Computed values

r2SCAN+rVV10 run on rutile TiO2 with 1 Al for Ti and 1 interstitial H in 8 formula units, lowest arrangement found, (110) film clamped to the lattice of MoO2, space group P1 (remark: not checked against measurements) finished: strain energy relative to the unstrained cell = 165.0 meV per formula unit, mean in-plane stress σ∥ (tension positive) = -6.6 GPa, in-plane epitaxial strain applied through basal lattice constant a (positive for tension) = 5.88 %, c-parameter misfit strain imposed on the film plane (+ tensile, − compressive) = -5.50 %
rev-vdW-DF2 run on Mo(C₆H₆)₂ on clean Co(0001), coverage 1.19 per nm², intact (remark: the same calculation in r2SCAN+rVV10 missed its lab check; partly dissociated, with a bond stretched by over 18%) finished: adsorbate binding energy Eb (more negative = stronger binding) = -1.55 eV
PBEsol ΔSCF on r2SCAN+rVV10 geometries run on bare C54-TiSi2(001), Al atom (bonded to 3 C, and to Si and 2 Ti of the surface) of intact adsorbed AlMe3, coverage 0.64 per nm² (remark: not checked against measurements; the thin slab distorts; the surface is metastable, as it has a lower form; a bond of the surface opens) finished: core-level Al 2p3/2 binding-energy shift (relative to Al bonded to 3 C in gaseous AlMe3, after adding the adsorbate-free surface's work function) = -2.05 eV
r2SCAN+rVV10 run on t-Hf₀.₅Zr₀.₅O₂:La (P42/nmc) with 6.25% La on the cation sublattice and 1.56% charge-compensating V_O on the O sublattice, clamped to the polar phase's (111) plane at -1% biaxial strain, in its own lowest orientation, one quasi-random Hf15Zr15La2O63 cell (remark: this method missed its lab check; the tetragonal cell is distorted, and is tetragonal only on average) finished: energy relative to the polar orthorhombic Pca2_1 film = 8.7 meV per formula unit
DLPNO-CCSD(T)/CBS//B3LYP-D4 plus ωB97M-V/SMD solvation run on the aqueous cleavage of the Ge-Si bond of GeHF2-SiH3 (a cluster model of SiGe) by F⁻, 3 further explicit waters, etchant at 1 mol/L, associative path (remark: this method missed its lab check; no saddle was found, so a constrained structure stands in for it; in ωB97M-V/SMD it lies below a neighboring minimum, so is no barrier from that side) finished: Gibbs free energy of the first transition state (Ge-F bond formation) relative to the separated reactants at 25 °C = 35.5 kJ mol⁻¹
PW6B95-D3(BJ)//ωB97X-D3(BJ) run on gas-phase silylation Ir(EtCp)(cod) + SiH4 → Ir(SiH3)(cod) + EtCpH, EtCpH: 1-ethylcyclopentadiene, cod: 1,5-cyclooctadiene (remark: not checked against measurements) finished: enthalpy change at 298 K from the separated reactants to the singlet activated complex of step 1 of 2 = 97.9 kJ mol⁻¹
r2SCAN+rVV10 run on a free-standing (010) film of 2 cation layers cut from polar orthorhombic (Pca21) ZrO2, polar axis c, with 2 H2O taken up on each face per 27 Å² cell (remark: not checked against measurements) finished: energy above the monoclinic bulk (space group P21/c), with H₂O referenced to the free molecule at 0 K = -44.0 meV per cation, bulk energy of the parent phase with respect to monoclinic P21/c bulk = 34.8 meV per cation
binary-encounter-Bethe (BEB) theory on Hartree-Fock orbitals with an ωB97M-V threshold run on gaseous WO2(OH)(OtBu), name: (tert-butoxo)(hydroxo)dioxotungsten (remark: not checked against measurements; Hartree-Fock's electronic state may differ from DFT's) finished: total electron-impact ionization cross section at the peak = 19.0 Å², position of the maximum in the electron ionisation cross-section = 88 eV
r2SCAN run on amorphous In-Ga-Zn oxide (In:Ga:Zn = 4:2:3), O atom (bonded to 2 In and 1 Ga; 3.48 Å from the defect) at interstitial H (charge +1; as a hydroxyl; nearest metals Zn at 2.5 Å, In at 2.6 Å, In at 2.9 Å, In at 3.1 Å and Ga at 3.2 Å) (remark: not checked against measurements; a learned potential made the glass; without the cell's charged background, about 0.2 eV higher per unit of positive charge; with the core hole its sign may differ) finished: O 1s BE shift (initial state only) vs. mean O BE of the defect-free film = -0.05 eV, ΔEB(O 1s, initial state) with respect to the same site in the defect-free cell = 0.15 eV
HSE06 run on an O vacancy near the interface of orthorhombic Hf0.5Zr0.5O2(100) on amorphous SiO2, 3.3 Å into the amorphous SiO2 from interface 2, at a site bonded to 2 Si, Fermi level at the VBM of orthorhombic Hf0.5Zr0.5O2, against O2 molecules (remark: one site in one model; not checked against measurements) finished: ΔEf, charge state +2 = 2.50 eV, ΔEf, charge state +1 = 4.68 eV, ΔEf, charge state 0 = 5.48 eV
r2SCAN-D4//ωB97X-D3(BJ) run on gas-phase dissociative electron attachment e⁻ + ScCl2(OEt) → ScCl2⁻ + OEt (remark: not checked against measurements; a structure keeps a stray imaginary mode) finished: thermodynamic threshold energy at 0 K = 3.53 eV
HSE06 ΔSCF on r2SCAN geometries run on low-density amorphous InGaZnO₄ (5.53 g/cm³), O atom (neighbours Ga at 1.82 Å (which has 4 O), Zn at 2.04 Å (5 O), In at 2.20 Å (5 O), Zn at 2.23 Å (3 O); 2.74 Å from the defect) at interstitial H (charge -1; as H on metal; nearest metals Zn at 1.6 Å, Zn at 2.0 Å, Zn at 2.6 Å, Ga at 3.1 Å and Ga at 3.2 Å) (remark: not checked against measurements; a learned potential made the glass; usually not the lowest form at this charge; without the cell's charged background, about 0.2 eV higher per unit of positive charge) finished: O 1s binding energy relative to the average for oxygen in the defect-free film = -0.56 eV